Computed values

Compound	Symmetry	Case	Theory	Total spin magnetic moment of the cell [μ_B]	Largest local spin magnetic moment μ_spin [μ_B]
orthorhombic AgCu2PS4	Pmn2_1	point defect Mn_Cu, 1 in 8	r²SCAN+rVV10	4	3.983